Q: What does PET-OMat-S (machine-learned potential) give for GaSbS$_{2}$ (space group P2/c)?
A: The ΔH$_{f}$ is -0.3 eV atom⁻¹.

Task: estimate the r²SCAN+D3(BJ) result for PtNiO$_{4}$ (space group C2/m).
Answer: ΔH$_{f}$ -0.7 eV atom⁻¹